Simulation summary

## Ge<sub>6</sub>Se<sub>5</sub>Te (C2/m)
r²SCAN results
remark: doubtful
d<sub>max</sub> from Ge to its first coordination shell: 3.260 Å

## Ti<sub>2</sub>Pd<sub>3</sub>NiGe<sub>3</sub> (Amm2), -1.5% biaxial strain in the (001) plane
r²SCAN results
d<sub>max</sub> from Ge to its first coordination shell: 2.805 Å
perpendicular strain ε<sub>⊥</sub> along the (001) normal: 1.495 %

## ordered Sc<sub>2</sub>MnFeSi<sub>1.5</sub>Ge<sub>0.5</sub> (Pm), +1.5% biaxial strain in the (010) plane
r²SCAN results
d<sub>max</sub> from Ge to its first coordination shell: 2.806 Å
perpendicular strain ε<sub>⊥</sub> along the (010) normal: -1.514 %

## LaCe2Fe3Ge9 (Fmm2), +0.5% biaxial strain in the (001) plane
r²SCAN results
d<sub>max</sub> from Ge to its first coordination shell: 2.341 Å
perpendicular strain ε<sub>⊥</sub> along the (001) normal: -0.391 %

## C54 TiGe2 (Fddd), -3% uniaxial strain along [010]
r²SCAN results
d<sub>max</sub> from Ge to its first coordination shell: 2.887 Å
mean transverse normal strain: 0.262 %

## FeCo<sub>3</sub>Ge (Cmcm)
r²SCAN results
d<sub>max</sub> from Ge to its first coordination shell: 2.469 Å

## Rh<sub>5</sub>Ge (C2/m), -3% biaxial strain in the (001) plane
r²SCAN results
d<sub>max</sub> from Ge to its first coordination shell: 2.702 Å
perpendicular strain ε<sub>⊥</sub> along the (001) normal: 2.252 %

## ordered TiSi<sub>0.75</sub>Ge<sub>0.25</sub> (P2/m), +4.5% uniaxial strain along [100]
r²SCAN results
d<sub>max</sub> from Ge to its first coordination shell: 3.069 Å
mean transverse normal strain: -1.047 %